Computed values

When a surface Cu atom (bonded to H and 9 Cu; level with the adsorbate-free surface's top heavy atom; one of 3 alike) beside reacted GeH4 (split into GeH3 (on Cu) and H (on Cu)) on bare Cu(111) surface (coverage 1.14 per nm²) is calculated with RPBE ΔSCF on r²SCAN+rVV10 geometries (remark: its lab check passed, but had no case like this; other products may be lower), the Cu 2p3/2 core-level binding energy relative to EF (calibrated against one experimental peak) is 932.71 eV and the binding energy offset of the copper 2p3/2 photoemission peak from the substrate's own peak is -0.11 eV.